First-principles data

| formula | symmetry | experiment | method | remark | formation energy [eV/atom] |
|---|---|---|---|---|---|
| GeHf₂O₆ | C222, no. 21 | - | PBEsol | - | -2.64 |
| Al6WO12 | R-3 | - | PBE | - | -2.71 |
| K₃CoF₆ | Fm3̄m, no. 225 | - | PBEsol | - | -2.40 |
| Mn2Fe2Ni7Pt5 | I-42m | - | PET-OMat-S (machine-learned potential) | - | -0.22 |
| HfZrGe₂O₈ | P2, no. 3 | - | PBE | doubtful: it includes the strain energy of another functional's geometry | -2.43 |
| TiGeSi₂N₄O₂ | P1, no. 1 | - | LAK | doubtful: it includes the strain energy of another functional's geometry | -1.60 |
| HfZr | P-6m2 | - | MS2 | doubtful: it includes the strain energy of another functional's geometry | 0.00 |
| rhombohedral perovskite LaAlO₃ | - | formation enthalpy = -1801.6 kJ/mol (perovskite, 298 K) | PBEsol | - | -3.42 |